Computed values

DFT (r2SCAN) predicts that the (11-20) surface of CaPtAs [P-6m2] (8.4 Å film) has an electronic DOS in a window of about ±0.2 eV centered on the Fermi energy of 0.633 states/eV per atom. rVV10 gives a 2D sheet of TiCl3 [C2/c, No. 15] (1L nanosheet) an electronic DOS in a window of about ±0.2 eV centered on the Fermi energy of 0.637 states/eV per atom, a degree of spin polarisation around EF of 99.89 % and a maximum site-projected spin moment of 0.811 μB. DFT (LDA) predicts that RuTaZr(1 1 0) [I4mm, No. 107] (11.3 Å slab) has an electronic DOS in a window of about ±0.2 eV centered on the Fermi energy of 0.846 states/eV per atom. vdW-DF-C09 predicts that the (11-20) surface of V4AuSiC2 [P-6m2] (4.4 Å film) has an electronic DOS in a window of about ±0.2 eV centered on the Fermi energy of 0.598 states/eV per atom. DFT-PBEsol gives the (10-10) surface of PdAuSb2 [P-3m1] (14.7 Å film) an electronic DOS in a window of about ±0.2 eV centered on the Fermi energy of 0.460 states/eV per atom. DFT (LDA) gives Ni2WTiSi2(0 1 0) [P21/m, No. 11] (7.2 Å slab) an electronic DOS in a window of about ±0.2 eV centered on the Fermi energy of 0.899 states/eV per atom. HSE03 gives MgAg2Cu [I4/mmm] an electronic DOS in a window of about ±0.2 eV centered on the Fermi energy of 0.251 states/eV per atom and a mean Fermi speed of 14.17 10⁵ m/s. rMS-RPBEl gives the (010) surface of Y2Cr2C3 [C2/m] (6.7 Å film) an electronic DOS in a window of about ±0.2 eV centered on the Fermi energy of 0.580 states/eV per atom. DFT (r2SCAN) predicts that the (001) surface of Al12Si [Im-3] (7.6 Å film) (remark: doubtful) has an electronic DOS in a window of about ±0.2 eV centered on the Fermi energy of 0.352 states/eV per atom. hybrid DFT (HSE06) predicts that Hf2S3 [C2/m, No. 12] has an electronic DOS in a window of about ±0.2 eV centered on the Fermi energy of 0.342 states/eV per atom. r2SCAN+rVV10 predicts that the (100) surface of LaRuNiGa2 [P4/nmm] (4.3 Å film) (remark: doubtful) has an electronic DOS in a window of about ±0.2 eV centered on the Fermi energy of 0.439 states/eV per atom. hybrid DFT (HSE06) gives Ti2GaC [R3m] an electronic DOS in a window of about ±0.2 eV centered on the Fermi energy of 0.224 states/eV per atom and a mean Fermi speed of 6.098 10⁵ m/s. r2SCAN+SOC predicts that WTaN [P4/nmm, No. 129] has an electronic DOS in a window of about ±0.2 eV centered on the Fermi energy of 0.245 states/eV per atom. DFT (r2SCAN) predicts that V5Si(0 1 0) [Cmmm, No. 65] (6.1 Å slab) has an electronic DOS in a window of about ±0.2 eV centered on the Fermi energy of 1.554 states/eV per atom. DFT (r2SCAN) gives ScHfRuCo [F-43m] an electronic DOS in a window of about ±0.2 eV centered on the Fermi energy of 0.354 states/eV per atom and a mean Fermi speed of 3.852 10⁵ m/s. r2SCAN+SOC gives Ti2HfC2 [R-3m, No. 166] an electronic DOS in a window of about ±0.2 eV centered on the Fermi energy of 0.565 states/eV per atom.